Computed values

Formula  Space group  System  Theory  Remark  Result
methylated amorphous SiO2 (a model of SiOCH), with 2.8 Si-CH3 and 1.4 OH per nm², carrying the product of O-H* + RuCp2 → O-Ru(C5H5)* + CpH  -  reaction Ru(C5H5)* + H2 → RuH* + CpH, 1.45 nm² cell, gas at 10 Pa  transition-state theory on ωB97M-V//r²SCAN+rVV10  not checked against measurements; a lower path may exist; a spin crossing wasn't calculated; its electronic state is in doubt; one patch of a glass that a learned potential made; the product can fall back, so it assumes a further step that takes 1 s; the slab may have a lower form; with estimated vibrations  log10 of the net rate per site in s⁻¹, ignoring competing reactions (150 °C) -13.6; log10 of the net rate per site in s⁻¹, ignoring competing reactions (250 °C) -13.1; log10 of the net rate per site in s⁻¹, ignoring competing reactions (350 °C) -12.8; log10 of the net rate per site in s⁻¹, ignoring competing reactions (450 °C) -11.6
Sn ad-cluster of 3 atoms on Si(111) with full H termination, one H to each top Si atom  -  no chemical reaction with the support  r²SCAN+rVV10  this method missed its lab check; rests on an intact structure that is metastable against reacting with the surface  energy of the heaped or upright form less the flat-lying form -0.25 eV
amorphous In-Ga-Zn-O (In:Ga:Zn = 2:3:1)  -  O atom (bonded to 2 In and 2 Zn; 2.55 Å from the defect) at interstitial H (charge -1; as H on metal; nearest metals In at 1.8 Å, Ga at 1.8 Å, Zn at 2.8 Å, Ga at 3.0 Å and In at 3.1 Å)  r2SCAN  not checked against measurements; a learned potential made the glass; usually not the lowest form at this charge; without the cell's charged background, about 0.2 eV higher per unit of positive charge; with the core hole its sign may differ  initial-state O 1s binding-energy shift (relative to its element's mean in the defect-free film) -0.09 eV; initial-state O 1s binding-energy shift (relative to the same atom without the defect) -0.42 eV
O-covered TiN(100) at a coverage of 22.4 O atoms/nm², starting from the clean surface  -  A = 0.71 nm² per surface cell  RPBE//r²SCAN+rVV10  a rebuilt layer, which a real surface needn't reach; the slab may be too thin  work function 4.74 eV; change in work function from the unmodified surface 2.11 eV
ZrHfO4  Cmmm  bismuth atom occupying a hafnium lattice site (Bi_Hf)  HSE06  this method missed its lab check  highest stable charge 1 e; lowest stable charge -1 e
the reaction Ta(NH2)I2* → TaI2* + NH2* on N-terminated ε-TaN(10-11)  -  -  rev-vdW-DF2  -  Ta-N distance in the transition state (breaking bond) 3.42 Å; magnitude of the transition state's imaginary frequency (rigid slab) 141 cm-1; net Bader charge on the adsorbate in the transition state -0.11 e; zero-point correction to the forward barrier -0.04 eV
Bi atom dissolved interstitially in amorphous Al2O3  -  in the 0 charge state, mean over the most stable site of each cell  PBEsol on r²SCAN geometries  not checked against measurements; a learned potential made the glass  solution energy (against bulk Bi) 3.41 eV; solution energy (against a free Bi atom) 0.51 eV
Si dangling bond (backed by three Si) with added OH near the interface of HfO2 on Si(001)  -  0.6 Å below the upper HfO2/Si(001) interface (interface 1), in the Si  HISS  one site in one model; shallow levels aren't counted; a lower structure may be missing  stable charge across the gap of Si 0.00 e